Simulation summary

We ran HSE06 on r2SCAN geometries on a Zn atom (neighbours O at 1.89, 1.89 and 2.12 Å; H at 1.65 Å; nearest metal Ga at 2.89 Å; 1.65 Å from the defect) at an O vacancy holding one H (charge 0; as H on metal; the missing O was bonded to 2 Ga and 1 Zn; nearest metals Ga at 1.7 Å, Ga at 1.8 Å, Zn at 2.0 Å, Zn at 3.8 Å and In at 3.8 Å) in glassy InGaZnO$_4$ (remark: not checked against measurements; a learned potential made the glass; it may ionize in a larger cell; the isotropic part lacks core polarization; this form is never the stable one in HSE06) and found that its isotropic value of the ⁶⁷Zn hyperfine A tensor is 37.8 MHz, its principal value of A(⁶⁷Zn) with the smallest magnitude is 33.1 MHz, its principal ⁶⁷Zn HFCC (middle in magnitude) is 34.7 MHz and its zinc-67 principal hyperfine parameter A of largest magnitude is 45.6 MHz.
When a pair made of a vacancy on the oxygen sublattice and gallium at the germanium position (VO–GaGe) in rutile germania (space group P4$_2$/mnm) (in its lowest form at each charge) is calculated with DD-r2SCAN (remark: not checked against measurements), the minimum eigenvalue of the elastic dipole tensor P(q = +1), electron chemical potential at the VBM (positive for a defect that expands the host) is -0.9 eV, the intermediate principal value of the elastic dipole tensor (positive = expansive) for charge state +1, Fermi level at the VBM is 8.8 eV and the largest principal value of the elastic dipole tensor in charge state +1 with the Fermi level at the VBM (positive for lattice expansion) is 12.8 eV.
We ran optB88-vdW on rev-vdW-DF2 geometries on an ordered monolayer of the carboxylic acid C3H6O2 (R-COOH → RCOO* + ½ H2, R = ethyl) on bare NiAl(110) (4.33 molecules per nm², 1 per cell) (remark: not checked against measurements; noisy by about 0.05 eV) and found that its work function of the surface without the monolayer is 4.91 eV.
We ran TASK on r2SCAN+rVV10 geometries on O-substituted 2H-MoS$_2$ (P63/mmc, 2.08% of S replaced, N_O = 7.7×10²⁰ cm⁻³) (bulk layered crystal, periodic array of neutral dopants, at the undoped r2SCAN+rVV10 lattice, no spin-orbit coupling) (remark: not checked against measurements) and found that its conduction-band velocity normalised to the undoped value, after correction for supercell folding, at the energy to which one electron per dopant would fill the band is 0.96, its fraction of spectral weight remaining in the unfolded conduction band at the one-electron-per-dopant filling level is 87 %, its fraction of conduction-band weight on oxygen at the level one electron per dopant would fill to is 0.8 % and its contribution of the replaced host atom to the conduction band before doping, at the Fermi level for one electron per dopant is 0.6 %.
We ran ωB97M-V//ωB97X-D3(BJ) on the silyl-transfer reaction RhCl3 + SiHCl3 → Rh(SiCl3)Cl2 + HCl in the gas phase and found that its Eckart tunneling coefficient of the highest-lying transition state at 100 °C is 1, its Eckart tunneling coefficient of the highest-lying transition state at 200 °C is 1, its Eckart tunneling coefficient of the highest-lying transition state at 300 °C is 1 and its Eckart tunneling coefficient of the highest-lying transition state at 400 °C is 1.
We ran r2SCAN+rVV10 on r2SCAN geometries on (111) cleavage of cubic cobalt aluminide (CoAl) (space group Pm-3m) (with a stepped cut in a cell of 3.99 × 6.91 Å) (remark: not checked against measurements) and found that its ideal work of separation to form two relaxed surfaces in the most favorable configuration found with r2SCAN is 6.46 J/m2.
We ran HSE06 ΔSCF on r2SCAN geometries on a pair made of magnesium at the aluminum position and gallium at the aluminum position (MgAl–GaAl) in sapphire (aluminum oxide) (charge -1, atom: O with 2 Al at 1.80 to 1.88 Å, 1 Mg at 1.95 Å and 1 Ga at 2.00 Å, 1.9 Å from the defect) (remark: such values missed their lab check) and found that its change in oxygen 1s binding energy from its perfect-crystal value is -0.99 eV.
When the intermediate in the aqueous cleavage of the Si-H bond of Si-H on the dimer of a nine-atom cage cut from Si(100) and capped with H (a cluster model of silicon) by HF2⁻ with NH4⁺ (3 further explicit waters, etchant at 1 mol/L, its parts already together, associative path; at this point: adduct) is calculated with B3LYP-D4/C-PCM, the Si–H_LG distance (LG: leaving group) is 1.487 Å, the d(Si–F) of the new bond is 2.017 Å and the angle subtended at the central atom by the added group and the leaving group is 84 deg.